Simulation summary

According to PBE0-D3(BJ)//ωB97X-D3(BJ), the gas-phase dissociation ZrCpBr3 → ZrCpBr2 + Br (remark: not checked against measurements) has a BDE at 0 K of 4.02 eV.
According to PBE0-D3(BJ)//ωB97X-D3(BJ), the reaction MoO(OH)$_{2}$(g) → Mo(OH)$_{2}$(g) + O(g) (remark: not checked against measurements; a ground state's spin is unsure) has a BDE at 0 K of 6.51 eV.
According to r2SCAN-D4//ωB97X-D3(BJ), the gas-phase dissociation nPrOH → C2H5 + CH2OH (parent molecule: 1-propanol) (remark: not checked against measurements) has a BDE at 0 K of 3.23 eV.
At the r2SCAN-D4//ωB97X-D3(BJ) level, the gas-phase dissociation BiCl → Bi + Cl (remark: not checked against measurements) shows a BDE at 0 K of 3.16 eV.
At the ωB97M-V//ωB97X-D3(BJ) level, the gas-phase dissociation PH2(SMe) → PH(SMe) + H (remark: not checked against measurements) shows a BDE at 0 K of 3.16 eV.
According to r2SCAN-D4//ωB97X-D3(BJ), the gas-phase dissociation InH3(SMe2) → InH2(SMe2) + H (remark: not checked against measurements) has a BDE at 0 K of 3.01 eV.
At the ωB97M-V//ωB97X-D3(BJ) level, the reaction AlFI(g) → AlF(g) + I(g) (remark: not checked against measurements) shows a BDE at 0 K of 1.21 eV.
At the B2GP-PLYP-D3(BJ)//ωB97X-D3(BJ) level, the gas-phase dissociation Mo(NtBu)Br2 → Mo(NtBu)Br + Br (remark: not checked against measurements) shows a BDE at 0 K of 3.79 eV.
At the ωB97M-V//ωB97X-D3(BJ) level, the gas-phase dissociation Rh(EtCp) → Rh + EtCp (remark: not checked against measurements; a ground state's spin is unsure; an atom's spin-orbit lowering may be too small) shows a BDE at 0 K of 3.22 eV.
According to B2GP-PLYP-D3(BJ)//ωB97X-D3(BJ), the unimolecular gas-phase decomposition of MoBr$_{2}$(CO)$_{4}$ to MoBr$_{2}$(CO)$_{3}$ + CO (remark: not checked against measurements; a ground state's spin is unsure) has a BDE at 0 K of 0.97 eV.
According to PBE0-D3(BJ)//ωB97X-D3(BJ), the unimolecular gas-phase decomposition of Mo(C$_{6}$H$_{6}$)(CO) to Mo(C$_{6}$H$_{6}$) + CO (remark: not checked against measurements) has a BDE at 0 K of 2.18 eV.
At the PBE0-D3(BJ)//ωB97X-D3(BJ) level, the gas-phase dissociation AlMe2(PH3) → AlMe(PH3) + CH3 (remark: not checked against measurements) shows a BDE at 0 K of 2.30 eV.
According to B2GP-PLYP-D3(BJ)//ωB97X-D3(BJ), the gas-phase dissociation BMe(OiPr) → B(OiPr) + CH3 (remark: not checked against measurements) has a BDE at 0 K of 2.38 eV.
According to CCSD(T)//ωB97X-D3(BJ), the gas-phase dissociation CoBr(CO)2 → CoBr(CO) + CO (remark: not checked against measurements) has a BDE at 0 K of 0.99 eV.
According to B2GP-PLYP-D3(BJ)//ωB97X-D3(BJ), the reaction PtCl(g) → Pt(g) + Cl(g) (remark: not checked against measurements; a ground state's spin is unsure) has a BDE at 0 K of 3.25 eV.
At the r2SCAN-D4//ωB97X-D3(BJ) level, the reaction IrHF(g) → IrF(g) + H(g) (remark: not checked against measurements; includes a large, rough spin-orbit shift; a ground state's spin is unsure) shows a BDE at 0 K of 2.87 eV.
At the r2SCAN-D4//ωB97X-D3(BJ) level, the gas-phase dissociation BH(NMe2)2 → BH(NMe2) + NMe2 (remark: not checked against measurements) shows a BDE at 0 K of 4.42 eV.
At the PBE0-D3(BJ)//ωB97X-D3(BJ) level, the reaction YCl$_{3}$(NH$_{3}$)(g) → YCl$_{2}$(NH$_{3}$)(g) + Cl(g) (remark: not checked against measurements) shows a BDE at 0 K of 5.60 eV.
According to B2GP-PLYP-D3(BJ)//ωB97X-D3(BJ), the reaction TiCl$_{4}$(CO)(g) → TiCl$_{3}$(CO)(g) + Cl(g) (remark: not checked against measurements) has a BDE at 0 K of 3.54 eV.
According to r2SCAN-D4//ωB97X-D3(BJ), the gas-phase dissociation BCl(PH3) → BCl + PH3 (remark: not checked against measurements; a ground state's spin is unsure; the neutral has a lower form) has a BDE at 0 K of 0.09 eV.
At the ωB97M-V//ωB97X-D3(BJ) level, the gas-phase dissociation GaH2Me → GaHMe + H (remark: not checked against measurements) shows a BDE at 0 K of 3.41 eV.
At the PBE0-D3(BJ)//ωB97X-D3(BJ) level, the reaction SF$_{4}$(g) → SF$_{3}$(g) + F(g) (remark: not checked against measurements) shows a BDE at 0 K of 3.88 eV.
At the CCSD(T)//ωB97X-D3(BJ) level, the gas-phase dissociation LaMe2(OH) → LaMe(OH) + CH3 (remark: not checked against measurements) shows a BDE at 0 K of 2.58 eV.
At the ωB97M-V//ωB97X-D3(BJ) level, the gas-phase dissociation SiH(NMe2)2 → SiH(NMe2) + NMe2 (remark: not checked against measurements) shows a BDE at 0 K of 2.07 eV.